With RPBE, we obtain for the (010) La3GeTe2 surface (Fddd, no. 70) an E_ad of H using RPBE of 0.00 eV.